Q: What does DFT-r2SCAN give for tetragonal Cu$_2$MnHfS$_4$ (space group I$\bar{4}$2m)?
A: The sulfur 3p band centre (filled states only, valence band top at zero) is -3.74 eV.

Q: What does DFT-r2SCAN give for monoclinic ordered Hf$_{0.5}$Ti$_{2.5}$N$_2$ (space group C2/m)?
A: The elastic stiffness C11 is 420 GPa, the elastic stiffness C12 is 109 GPa, the elastic stiffness C13 is 135 GPa, the elastic stiffness C22 is 429 GPa, the elastic stiffness C23 is 116 GPa and the elastic stiffness C33 is 375 GPa.

Task: estimate the DFT-r2SCAN result for CaZrTi2O7 (space group P-1).
Answer: bulk modulus (K) 172 GPa

Q: What does r2SCAN+U give for triclinic MgCo$_2$(PO$_4$)$_2$F$_2$ (space group P$\bar{1}$)?
A: The number of electrons in occupied 2p states per F atom is 5.7 and the fluorine 2p band centre (filled states only, valence band top at zero) is -3.92 eV.

Task: estimate the DFT-r2SCAN result for the 189Os Mössbauer spectrum of Cd2UOsO8 (space group Cmmm).
Answer: isomer shift δ at the Os site referred to the iridium-189 source -0.76 mm/s

Task: estimate the r2SCAN+rVV10 result for monoclinic GeSe$_2$F$_5$ (space group C2/m) (remark: metallic, and in good metals electrons carry most of the heat).
Answer: ratio of bulk to shear moduli (K/G) 2.02, P-wave velocity V$_P$ 3.60 km/s, v$_t$ 1.96 km/s, v$_m$ 2.19 km/s, Debye characteristic temperature 259 K and minimum phonon thermal conductivity 0.66 W m-1 K-1

Q: What does DFT-r2SCAN give for tetragonal Hf$_5$Ru$_4$Ag (space group P4/mmm)?
A: The volume is 17.4 Å³/atom.

Q: What does DFT-r2SCAN give for orthorhombic ScPt$_2$Ga (space group Cmcm)?
A: The electronic density of states N(E$_F$) with SO coupling is 0.48 per eV per atom.